First-principles data

an O vacancy near the interface of amorphous HfO2 on monolayer WSe2, 5.2 Å into the amorphous HfO2 from interface 1, at a site bonded to 4 Hf
functional: HSE06+D3(BJ)
remark: one site in one model; this method missed its lab check
isotropic Hf-177 hyperfine coupling of the atom with the most spin (charge state +1): 104.6 MHz

complex of an O vacancy and 2 substitutional La (replacing 2 neighboring Hf) close to the amorphous HfO2/amorphous SiO2 interface, 2.7 angstroms inside the HfO2 (amorphous) from interface 1
functional: HSE06 hybrid DFT
remark: one site in one model; this method missed its lab check
isotropic Hf-177 hyperfine coupling of the atom with the most spin (charge state -1): 96.6 MHz

near-interfacial V_O in an amorphous HfO2/Al2O3 bilayer, both layers amorphous, 0.1 Å from interface 1 in a-Al2O3, coordinated by 1 Al and 2 Hf
functional: HSE06 hybrid DFT
remark: one site in one model; this method missed its lab check
isotropic Hf-177 hyperfine coupling of the atom with the most spin (charge state -1): 29.7 MHz

an O vacancy near the interface of amorphous La2O3 on amorphous HfO2, 0.5 Å into the amorphous La2O3 from interface 1, at a site bonded to 1 Hf + 3 La
functional: HSE06 hybrid DFT
remark: one site in one model; this method missed its lab check
isotropic Hf-177 hyperfine coupling of the atom with the most spin (charge state +1): 135.4 MHz